When Zn3Mg2S4Se (No. 119) is calculated with GGA-PBEsol, the lowest zone-center optical phonon frequency (negative if imaginary) is 34.78 1/cm, the ⟨ε_∞⟩ is 5.371, the directionally averaged long-wavelength refractive index is 2.317 and the extraordinary minus ordinary refractive index is -0.038.

We ran TM on brookite titanium dioxide (No. 61) and found that its calculated minimum vertical band gap is 2.407 eV. Experiment gives it a band gap of 3.0 eV (brookite).